First-principles data

Compound  Space group  Functional  Free f ion's effective moment at 300 K [μB]
Sm2O3  Cmc2_1  the free ion's multiplets  1.6
L21 InAu2U  -  the free ion's multiplets  3.8
NpAs  Fm-3m  the free ion's multiplets  2.9